DFT results

* glassy La₀.₅₆Hf₀.₄₄O₁.₇₂: r2SCAN with HSE06's shift (remark: a learned potential made the glass) calculated Tauc gap 5.399 eV, refractive index at 633 nm 2.056
* glassy Ge₃₈S₈Se₅₄: r2SCAN with HSE06's shift (remark: a learned potential made the glass; this method failed a lab check: Tauc gap, between like materials) calculated Tauc gap 1.446 eV
* amorphous Ta94Te6 oxide: r2SCAN with HSE06's shift (remark: a learned potential made the glass) calculated Tauc gap 4.577 eV, refractive index at 633 nm 2.101
* glassy Ta₀.₇₉La₀.₁₄Al₀.₀₇O₂.₂₉: r2SCAN with HSE06's shift (remark: a learned potential made the glass) calculated Tauc gap 4.789 eV, refractive index at 633 nm 2.039
* glassy Sb₂₆Se₂₁Te₅₃: r2SCAN with HSE06's shift (remark: a learned potential made the glass; this method failed a lab check: Tauc gap, between like materials) calculated Tauc gap 0.666 eV
* glassy Hf₀.₅₆La₀.₄₄O₁.₇₈: r2SCAN with HSE06's shift (remark: a learned potential made the glass) calculated Tauc gap 5.411 eV, refractive index at 633 nm 2.062
* glassy Hf₀.₃₅Zr₀.₂₄Lu₀.₂₂Al₀.₁₉O₁.₇₉₅: r2SCAN with HSE06's shift (remark: a learned potential made the glass) calculated Tauc gap 5.234 eV, refractive index at 633 nm 2.039
* glassy Hf₀.₆₅Al₀.₃Sr₀.₀₅O₁.₈: r2SCAN with HSE06's shift (remark: a learned potential made the glass) calculated Tauc gap 5.641 eV, refractive index at 633 nm 1.964
* glassy Al₀.₇₅B₀.₁₅Si₀.₁O₁.₅₅: r2SCAN with HSE06's shift (remark: a learned potential made the glass) calculated Tauc gap 5.883 eV, refractive index at 633 nm 1.630
* glassy Ti₀.₄₉Nb₀.₃₇Si₀.₁₄O₂.₁₈₅: r2SCAN with HSE06's shift (remark: a learned potential made the glass) calculated Tauc gap 4.101 eV, refractive index at 633 nm 2.179
* glassy Zr₀.₃₉Hf₀.₃₅Al₀.₂₆O₁.₈₇: r2SCAN with HSE06's shift (remark: a learned potential made the glass) calculated Tauc gap 5.296 eV, refractive index at 633 nm 2.048
* amorphous Si50La31Zr19 oxynitride with 39% N: r2SCAN with HSE06's shift (remark: a learned potential made the glass) calculated Tauc gap 3.955 eV, refractive index at 633 nm 2.051
* glassy Si₀.₅₅Mg₀.₄Y₀.₀₅O₁.₅₇₅: r2SCAN with HSE06's shift (remark: a learned potential made the glass) calculated Tauc gap 6.103 eV, refractive index at 633 nm 1.602
* amorphous Ta54Ti28Si18 oxide: r2SCAN with HSE06's shift (remark: a learned potential made the glass) calculated Tauc gap 4.539 eV, refractive index at 633 nm 2.037
* glassy As₂₈Sb₂₇Te₄₅: r2SCAN with HSE06's shift (remark: a learned potential made the glass; this method failed a lab check: Tauc gap, between like materials) calculated Tauc gap 0.561 eV
* amorphous Si40Hf31Zr29 oxide: r2SCAN with HSE06's shift (remark: a learned potential made the glass) calculated Tauc gap 5.652 eV, refractive index at 633 nm 1.861
* glassy Al₀.₇Ta₀.₂₁La₀.₀₉O₁.₇₁: r2SCAN with HSE06's shift (remark: a learned potential made the glass) calculated Tauc gap 5.048 eV, refractive index at 633 nm 1.851
* glassy Al₀.₅₈Mg₀.₄₂O₁.₂₉: r2SCAN with HSE06's shift (remark: a learned potential made the glass) calculated Tauc gap 4.926 eV, refractive index at 633 nm 1.675
* glassy Nb₀.₅₈Si₀.₄₂O₂.₂₉: r2SCAN with HSE06's shift (remark: a learned potential made the glass) calculated Tauc gap 4.472 eV, refractive index at 633 nm 1.839
* glassy Si₀.₈₃Ge₀.₁₇O₂: r2SCAN with HSE06's shift (remark: a learned potential made the glass) calculated Tauc gap 6.466 eV, refractive index at 633 nm 1.506
* glassy Si₀.₈₄P₀.₁₆O₂.₀₈: r2SCAN with HSE06's shift (remark: a learned potential made the glass) calculated Tauc gap 7.845 eV, refractive index at 633 nm 1.478
* glassy Nb₀.₂₉Ta₀.₂₆Ti₀.₁₄Te₀.₃₁O₂.₂₇₅: r2SCAN with HSE06's shift (remark: a learned potential made the glass) calculated Tauc gap 3.969 eV, refractive index at 633 nm 2.165
* glassy SiYAlOxNy (Si:Y:Al = 75:17:8, O:N = 48:52): r2SCAN with HSE06's shift (remark: a learned potential made the glass) calculated Tauc gap 4.758 eV, refractive index at 633 nm 1.868
* amorphous As20Ge16Te35Se29: r2SCAN with HSE06's shift (remark: a learned potential made the glass; this method failed a lab check: Tauc gap, between like materials) calculated Tauc gap 0.901 eV